Computed values

Calculations on the aluminum vacancy (V_Al) in wurtzite AlN (P6₃mc) (charge 0, spin 3/2, about C3v symmetry, nucleus: Al with 4 N at 1.86 to 1.89 Å, 1.86 Å from the atom with the most spin, mean of 6 alike) with HSE06 hybrid DFT yield a quadrupole coupling eQVzz/h of ²⁷Al of -2.69 MHz, a field-gradient asymmetry η of 0.63, a net spin on the atom (in its Voronoi cell) of -0.001 electrons, a net s spin on the atom (in its PAW sphere) of -0.003 electrons, a net p spin on the atom (in its PAW sphere) of -0.004 electrons and a net d spin on the atom (in its PAW sphere) of 0.004 electrons. With DD-PBE0 on HSE06 geometries, we obtain for the silicon-vacancy pair (Si_Al–V_O) in corundum (Al₂O₃) (charge 0, spin 1/2, about C1 symmetry, nucleus: Al with 5 O at 1.87 to 2.05 Å, 3.11 Å from the atom with the most spin) (remark: this charge is never the stable one) a quadrupole coupling eQVzz/h of ²⁷Al of 5.09 MHz and a net spin on the atom (in its Voronoi cell) of 0.221 electrons. With DD-PBE0 on HSE06 geometries, we obtain for aluminum substituting for hafnium (Al_Hf) in HfZrO₄ (Pc) (polar orthorhombic phase, Hf and Zr in alternate (001) planes, charge 0, spin 1/2, about C1 symmetry, nucleus: Al with 6 O at 1.90 to 2.00 Å, part of the defect, 1.97 Å from the atom with the most spin) (remark: a lower, rearranged state exists) a quadrupole coupling eQVzz/h of ²⁷Al of 3.21 MHz and a net spin on the atom (in its Voronoi cell) of -0.008 electrons. With HSE06 hybrid DFT, we obtain for Al on Si's site next to interstitial O in 4H-SiC (P63mc) (4H polytype, charge 0, spin 1/2, on the quasi-cubic site of Si, about Cs symmetry, nucleus: Al with 1 O at 1.86 Å and 4 C at 1.93 to 2.36 Å, part of the defect, 2.36 Å from the atom with the most spin) a quadrupole coupling eQVzz/h of ²⁷Al of 20.6 MHz, a field-gradient asymmetry η of 0.21, a net spin on the atom (in its Voronoi cell) of 0.015 electrons, a net s spin on the atom (in its PAW sphere) of -0.001 electrons, a net p spin on the atom (in its PAW sphere) of -0.004 electrons and a net d spin on the atom (in its PAW sphere) of 0.010 electrons. With HSE06 hybrid DFT, we obtain for the aluminum-oxygen pair (Al_Zn–Oᵢ) in InGaZnO₄ (P2/m) (Ga and Zn ordered in rows, charge 0, spin 1/2, about C1 symmetry, nucleus: Al with 5 O at 1.79 to 1.87 Å, part of the defect, 1.79 Å from the atom with the most spin) (remark: this charge is never the stable one) a quadrupole coupling eQVzz/h of ²⁷Al of 9.79 MHz, a field-gradient asymmetry η of 0.29, a net spin on the atom (in its Voronoi cell) of -0.009 electrons, a net s spin on the atom (in its PAW sphere) of -0.003 electrons, a net p spin on the atom (in its PAW sphere) of -0.005 electrons and a net d spin on the atom (in its PAW sphere) of -0.001 electrons. With PBEsol on HSE06 geometries, we obtain for the aluminum-nickel pair (Al_Si–Niᵢ) in diamond cubic Si (Fd3̄m) (charge 0, spin 1/2, about Cs symmetry, nucleus: Al with 1 Ni at 2.36 Å and 4 Si at 2.39 to 2.56 Å, part of the defect, 2.36 Å from the atom with the most spin) a quadrupole coupling eQVzz/h of ²⁷Al of 11.8 MHz and a net spin on the atom (in its Voronoi cell) of 0.079 electrons.